Simulation summary

## NH₂-terminated α-cristobalite SiO₂(101) at 4.9 NH₂ nm⁻², etch step (*O)3Si(OH) + H2O(g) → (*O)2Si(OH)2 + *OH (H2O breaking the Si-O back bond, with a neighbouring group of the surface as the proton's relay), 1.63 nm² slab model
transition-state theory on HSE06-D3(BJ)//r2SCAN+rVV10 with a CCSD(T) cluster correction results
remark: r2SCAN+rVV10 missed its lab check on barriers; a higher saddle may lie on the way; the surface is metastable, as it has a lower form
log10 of the rate of crossing the barrier in s⁻¹ (from the gas at 1 Torr, per free site, 25 °C): -22.2
log10 of the rate of crossing the barrier in s⁻¹ (from the gas at 1 Torr, per free site, 250 °C): -11.9
log10 of the rate of crossing the barrier in s⁻¹ (from the gas at 1 Torr, per free site, 600 °C): -6.3
log10 of the rate constant of crossing the barrier in s⁻¹ (from the adsorbed state, 25 °C): -18.6
log10 of the rate constant of crossing the barrier in s⁻¹ (from the adsorbed state, 250 °C): -5.1
log10 of the rate constant of crossing the barrier in s⁻¹ (from the adsorbed state, 600 °C): 2.0

## clean (110) surface of GaP, etch step *Ga + *PH2 + HCl(g) → *Ga-Cl + PH3(g) (HCl turning PH2 into PH3; once the site has reacted with 2 HCl), A = 1.25 nm² per surface cell
transition-state theory on HSE06-D3(BJ)//r2SCAN+rVV10 results
remark: not checked against measurements; a lower path may exist; the products lie above the transition state; the saddle may be that of another motion; this method's largest rise lies between other states
log10 of the rate of crossing the barrier in s⁻¹ (from the gas at 1 Torr, per free site, 25 °C): -3.5
log10 of the rate of crossing the barrier in s⁻¹ (from the gas at 1 Torr, per free site, 250 °C): -0.7
log10 of the rate of crossing the barrier in s⁻¹ (from the gas at 1 Torr, per free site, 600 °C): 0.9